DFT (r2SCAN) run on In2GaSb3 (P3m1), (11-20) surface plane, 9.0 Å thick finished: ionization potential = 4.77 eV
DFT (LDA) run on HfTiC2 (R-3m), (10-10) surface plane, 5.5 Å thick finished: WF = 3.92 eV